compound & symmetry & system & method & remark & result \\
\hline
FeLa₂LiO₆ & R-3 & substitutional P on the Fe site, 1 out of 4 & HSE06 hybrid DFT & not the ground state & theoretical widest gap near the Fermi level 2.747 eV; theoretical gap between filled and empty levels 2.747 eV; net spin moment of the cell 9 μB; largest spin moment on one atom 2.700 μB \\
Ga₈PtY₂ & P4/mmm & - & HSE06 hybrid DFT & - & density of states within about 0.4 eV of the Fermi level 0.285 states/eV per atom \\
Fr₂H₆Pd & Fm-3m & - & HISS+SOC & - & theoretical band gap 4.7 eV \\
CaYSe2 & P4/mmm & S substituting for Se (next to 4 Ca and 2 Y), 25% S & HSE06 hybrid DFT & - & density of states within about 0.4 eV of the Fermi level 0.261 states/eV per atom \\